1. *CoCl2 + *Si → *CoCl + *SiCl on Co(0001): rev-vdW-DF2 (remark: this method missed its lab check; the saddle is only one stage's, and another may be higher; DFT didn't follow the whole path) activation energy Ea (reference: reactants adsorbed separately) 0.38 eV
2. breakdown of CH3C(CH2)O already adsorbed on copper (111) into CH3CO* and CH2*: optB88-vdW//rev-vdW-DF2 (remark: the same calculation in rev-vdW-DF2 missed its lab check) barrier height from the adsorbed reactant to the transition state 1.65 eV
3. T-phase (P42/nmc) HfO2 (110) film with 6 layers of metal ions and vacuum on both sides, Miller indices referred to a 3.6 × 3.6 × 5.2 Å cell, under +3% biaxial strain, clean surfaces, symmetry-constrained: r2SCAN+rVV10 (remark: not checked against measurements; keeps its phase only while its symmetry is held) average cation Bader charge in cation layer 1 from the surface (averaged over both surfaces) 2.61 e, average cation Bader charge in cation layer 2 from the surface (averaged over both surfaces) 2.67 e, average cation Bader charge in cation layer 3 from the surface (averaged over both surfaces) 2.66 e
4. decomposition of adsorbed Al(Me-amd)I to adsorbed AlI and adsorbed Me-amd on CoAl(110) terminated by both Al and Co, Me-amd: N,N'-dimethylacetamidinate: harmonic transition-state theory on RPBE//rev-vdW-DF2 (remark: the barrier may be far too high, as the path may not begin at the reactant's lowest pose) log10(k_rev/s⁻¹) at 300 °C, per site at unit coverages 8.2
5. rutile TiO2 supercell (8 formula units) with 2 Si substituting for Ti, single stress-free SQS cell, Cm, axes as in undistorted rutile, a ≤ b: LDA (remark: not checked against measurements; its symmetry isn't settled) a 4.473 Å, cell length b 4.473 Å, unit cell parameter c 2.866 Å, volume per f.u. 28.66 Å^3, maximum deviation of the cell angles from 90° 0.9 deg
6. amorphous Ga2O3, O atom (bonded to 3 Ga; 2.62 Å from the defect) at an O vacancy holding one H (charge +1; as H on metal; the missing O was bonded to 3 Ga; nearest metals Ga at 1.8 Å, Ga at 1.8 Å, Ga at 2.6 Å, Ga at 3.1 Å and Ga at 3.4 Å): r2SCAN (remark: such values missed their lab check; a learned potential made the glass) ¹⁷O QCC (C_Q) 6.60 MHz, quadrupole asymmetry parameter η 0.27
7. nitrided SiO2 on Si0.75Ge0.25(110) strained to Si, Si atom (bonded to 4 O at 1.59 to 1.62 Å; 6.0 Å into the amorphous SiO2 from the interface) in a stack: HSE06 (remark: one small model of the interface) q_IAO(Si) in the ground state 1.85 e
8. platinum dialuminide (space group Fm-3m), migration of the carbon interstitial, exposed to CH4 and H2 at 1 bar each, extrapolated from infinite dilution, ignoring compound formation: RPBE + harmonic transition-state theory on rescaled r2SCAN geometries and vibrations (remark: not checked against measurements; a lower, broken-up form of the interstitial isn't counted) base-10 logarithm of the permeability in atoms per meter per second at 100 °C -33.8, base-10 logarithm of the permeability in atoms per meter per second at 400 °C -6.3, base-10 logarithm of the permeability in atoms per meter per second at 800 °C 6.7